Within DFT (r2SCAN), Ca diffusion in fcc Rh (bulk) (remark: this method missed its lab check) is found to have a migration energy of the Ca–vacancy pair on Rh sites of 1.80 eV.